DFT results

amorphous HfO2 with 6.7 OH/nm², reaction O-H* + Hf(NMe2)4 → O-Hf(NMe2)3* + HNMe2 (Hf(NMe2)4 = tetrakis(dimethylamido)hafnium) at a full inhibitor layer of 1,2-ethanedithiol (bound by ethanedithiol + OH* → C2H5S2* + H2O; 3.3 per nm²), 1.19 nm² supercell
functional: rev-vdW-DF2//r²SCAN+rVV10
remark: not checked against measurements; from a constrained structure, not a true saddle; one patch of a glass that a learned potential made
transition-state energy (relative to the separated reactants): 1.01 eV
activation barrier (from the adsorbed state): 1.69 eV
shift of the transition-state energy by the inhibitor (inhibited less uninhibited surface, each at its best site): 2.67 eV

OCH3-covered SiO2(101) in the α-cristobalite phase with an areal density of 4.9 OCH3/nm², RuO4 adsorbed, 1.63 nm² periodic slab, gas held at 10 Pa
functional: transition-state theory on optB88-vdW//r²SCAN+rVV10
remark: not checked against measurements
log10 of the equilibrium fractional coverage by the intact molecule, ignoring reactions (250 °C): -7.2

bare TiN(100), reaction RuCpEt(CO)2 → Ru(C5H5)(CO)2* + Et* (RuCpEt(CO)2 = dicarbonyl(cyclopentadienyl)(ethyl)ruthenium) at a full inhibitor layer of acetic acid (bound by AcOH → C2H3O2* + ½ H2; 5.6 per nm²), 1.78 nm² cell
functional: r²SCAN+rVV10
remark: not checked against measurements; a product has no bond to the surface, and might desorb; other bonds change too
reaction energy (from the separated reactants to the adsorbed products): 1.53 eV

bare W(110), reaction WOCl4 → WOCl3* + Cl* at a full inhibitor layer of aniline (bound by aniline → C6H6N* + ½ H2; 2.7 per nm²), less one molecule per cell,, 1.48 nm² cell
functional: optB88-vdW//r²SCAN+rVV10
remark: not checked against measurements; an unconfirmed saddle
transition-state energy (relative to the separated reactants): -4.46 eV
activation barrier (from the adsorbed state): 0.02 eV

clean Ru(0001), tetrakis(dimethylamido)hafnium adsorbed on a full inhibitor layer of 1,3-diisopropylimidazol-2-ylidene (bound by IiPr → C9H15N2* + ½ H2; 1.9 per nm²), 1.57 nm² supercell
functional: rev-vdW-DF2//r²SCAN+rVV10
remark: not checked against measurements
molecular adsorption energy (negative if bound): -0.64 eV

amorphous Al2O3 with 7.2 OH/nm², WOCl4 adsorbed on a full inhibitor layer of aniline (bound by aniline + OH* → C6H6N* + H2O; 4.5 per nm²), less one molecule per cell,, 1.11 nm² supercell
functional: r²SCAN+rVV10
remark: not checked against measurements; one patch of a glass that a learned potential made; the slab has a lower form
molecular adsorption energy (negative if bound): -0.75 eV